DFT results

Within an optimally tuned hybrid (PBE-based, with a spin-orbit correction), LiSr3AlSb2Se2 in P2/m, monoclinic is found to have a computed band gap indirectness (E_dir − E_g) from the optimally tuned hybrid of 0.10 eV.
Ga3SbO6F2 in P-31c was studied in rev-vdW-DF2, where its enthalpy of formation equals -1.89 eV/atom.